r2SCAN+rVV10 run on Br6PoRu [#13] finished: density ρ = 5.29 g cm⁻³, energy above the convex hull of competing phases = 105 meV per atom, atomization energy per atom = 2.61 eV/atom, D(EF) = 0.47 per eV per atom